First-principles data

AgNaSn2Br6 in R3 by HSE06 hybrid DFT → calculated smallest direct gap 3.539 eV
W5Ta4 in C2/m, with the lattice vectors of W5Mo4 by MACE-MPA-0 (machine-learned potential) → lowest zone-center optical phonon frequency (negative if imaginary) 98.27 1/cm
KInSe2 in I-4m2 by PET-OMat-S+D3(BJ) (machine-learned potential) → lowest zone-center optical phonon frequency (negative if imaginary) 60.48 1/cm
SrYZn2Si2 in P-3m1 by MACE-MPA-0 (machine-learned potential) → bulk elastic modulus 64 GPa
LaScPt2Ga2 in P-3m1 by optB88-vdW → ΔEf -1.09 eV per atom
Ba2SrNSb in P4/mmm by HISS+SOC → V/N 31.4 A^3/atom
Ir3In in Pm-3m, with the lattice vectors of Pt3In by PET-MAD-S 1.6 (machine-learned potential) → lowest zone-center optical phonon frequency (negative if imaginary) 26.04 1/cm
In2PBi in I-42d by DFT-LDA → V/N 30.1 A^3/atom
BiSb3P4Te4 in P1 by MACE-MPA-0+D3(BJ) (machine-learned potential) (remark: without LO-TO splitting) → ω_max(Γ) 336 1/cm
hexagonal Sb2Te, -0.75% biaxial strain parallel to (10-10) by r2SCAN+D3(BJ) → V/N 31.4 A^3/atom
barium sulfite in P2_1/m by GGA-PBEsol → bulk elastic modulus 55 GPa
barium metaniobate in C2/m, -2.4% [001] uniaxial strain by SevenNet-l3i5 (machine-learned potential) → lowest zone-center optical phonon frequency (negative if imaginary) 75.57 1/cm
Ga2S2Te in Cc by evGW0@PBEsol → calculated smallest direct gap 2.963 eV
scandium(III) selenide in Pnma, +3% biaxial strain parallel to (001) by PBE0+SOC → calculated band gap Eg 1.54 eV [lab value: unstrained Sc2Se3 (Fddd): band gap 2.13 eV]
LiIn2SbTe2 in I-4m2, +0.75% biaxial strain parallel to (110) by GLLB-SC → calculated band gap Eg 0.93 eV
CsMgBiBr6 in P312 by SevenNet-0 (machine-learned potential) → V/N 42.0 A^3/atom
W2ZnS4 in Fd-3m by GGA-PBEsol → D(E) averaged from about 0.4 eV below to about 0.4 eV above EF 0.633 states/eV per atom, isotropic shear modulus μ (Hill approximation) 28.22 GPa, Young's modulus (Voigt–Reuss–Hill average) 78.99 GPa, elastic constant C11 167.9 GPa, elastic constant C12 112.6 GPa, elastic constant C44 28.63 GPa
FrAlO2 in Fd-3m by PET-MAD-S 1.6+D3(BJ) (machine-learned potential) → isotropic shear modulus μ (Hill approximation) 48.48 GPa, Young's modulus (Voigt–Reuss–Hill average) 127.2 GPa, Poisson's ratio (Voigt–Reuss–Hill average) 0.312, longitudinal wave velocity of the polycrystalline aggregate 5.127 km s⁻¹, S-wave velocity of the polycrystalline material 2.678 km s⁻¹, Debye temperature ΘD from the average sound velocity 344.8 K
half-Heusler HfPtGe in F-43m, +0.8% biaxial strain in the (111) plane by B3PW91 → calculated band gap Eg 2.00 eV
Ti3Mo2Cu in P4/mmm by EAM (force field) → lowest zone-center optical phonon frequency (negative if imaginary) 116.6 1/cm
InSc3O6 in R-3 by PET-MAD-S 1.6 (machine-learned potential) → bulk elastic modulus 147 GPa
CsVN2 in Fd-3m by DFT-LDA → V/N 17.5 A^3/atom
B2NP in I-42d by GGA-PBEsol → elastic constant C13 125.8 GPa, elastic constant C33 462.3 GPa, elastic constant C44 257.9 GPa, Poisson's ratio (Voigt–Reuss–Hill average) 0.146, Vickers hardness (empirical model) 33.95 GPa, longitudinal wave velocity of the polycrystalline aggregate 12.91 km s⁻¹
CdMg3Te4 in Pmm2 by HSE06 hybrid DFT → lowest zone-center optical phonon frequency (negative if imaginary) 39.19 1/cm